r2SCAN with HSE06 band edges gives AlGaSb2(001) contacted by PdSi (remark: this method failed a lab check: a barrier's change between two contacts on one III–V crystal; this method failed a lab check: a barrier's change between two nitrides or other such compounds on Si or Ge) a Schottky barrier to the conduction band of 0.445 eV and a Schottky barrier to the valence band of 0.403 eV. r2SCAN+rVV10 with HSE06 band edges predicts that CaAg(010) on a SrCO3(001) substrate (remark: this method failed a lab check: a barrier's change between two metals on one substrate) has a Schottky barrier to the conduction band of 0.811 eV and a Schottky barrier to the valence band of 5.59 eV. r2SCAN+rVV10 with HSE06 band edges predicts that Ag2F(10-10) on a CaSe(100) substrate (remark: this method failed a lab check: a barrier's change between two metals on one substrate) has a Schottky barrier to the conduction band of 2.06 eV and a Schottky barrier to the valence band of 0.784 eV. r2SCAN+rVV10 with HSE06 band edges predicts that MoP(10-10) on a Cu2MgSiS4(110) substrate (remark: this method failed a lab check: a barrier's change between two metals on one substrate) has a Schottky barrier to the conduction band of 1.95 eV and a Schottky barrier to the valence band of 1.16 eV. r2SCAN+rVV10 with HSE06 band edges gives cubic TaN(100) on a KBr(100) substrate (remark: this method failed a lab check: a barrier's change between two metals on one substrate) a Schottky barrier to the conduction band of 1.38 eV and a Schottky barrier to the valence band of 4.13 eV. r2SCAN+rVV10 with HSE06 band edges gives the Co(0001)/NaCl(110) interface a Schottky barrier to the conduction band of 2.40 eV. r2SCAN+rVV10 with HSE06 band edges gives NiSi2(110) on an In4Sn3O12(100) substrate (remark: this method failed a lab check: a barrier's change between two metals on one substrate) a Schottky barrier to the conduction band of -0.564 eV and a Schottky barrier to the valence band of 3.34 eV. r2SCAN+rVV10 with HSE06 band edges gives 1L-MoSi2N4 in contact with Cu(111) (remark: this method failed a lab check: a barrier's change between two contacts, against spectra) a Schottky barrier to the conduction band of 0.616 eV and a Schottky barrier to the valence band of 1.76 eV. r2SCAN+rVV10 with HSE06 band edges predicts that the Pd(111)/MgO(110) interface has a Schottky barrier to the conduction band of 3.53 eV. r2SCAN+rVV10 with HSE06 band edges predicts that Fm-3m Pt(100) on Fm-3m RbH(100) (remark: this method failed a lab check: a barrier's change between two metals on one substrate) has a Schottky barrier to the conduction band of 0.357 eV and a Schottky barrier to the valence band of 3.54 eV. r2SCAN+rVV10 with HSE06 band edges gives TiSe2(0001) on an AlN(0001)A substrate (remark: this method failed a lab check: a barrier's change between two metals on one substrate) a Schottky barrier to the conduction band of 1.40 eV and a Schottky barrier to the valence band of 4.24 eV. r2SCAN+rVV10 with HSE06 band edges predicts that Co2MnGe(100) on a PrOCl(001) substrate (remark: this method failed a lab check: a barrier's change between two metals on one substrate; 4f levels left out) has a Schottky barrier to the conduction band of 1.81 eV and a Schottky barrier to the valence band of 4.09 eV.